## B₃AlP₂As₂ (010) [Cm], 6.8 Å film
HSE06+D3(BJ) results
E_vac − E_CBM: 4.56 eV

## Cu₃Sn₂Bi [P3̄m1]
PET-OMat-S (machine-learned potential) results
compression modulus: 67 GPa